UNd2K2S6 [C2/m, no. 12] was studied in r2SCAN+rVV10, where its first-neighbor distance r(U–S) equals 2.71 Å, its first-neighbor distance r(Nd–S) equals 2.83 Å and its first-neighbor distance r(K–S) equals 3.21 Å.